Simulation summary

According to optB86b-vdW, Ni2SnSb in P-6m2 has a D(E) averaged from about 0.4 eV below to about 0.4 eV above EF of 0.488 states/eV per atom.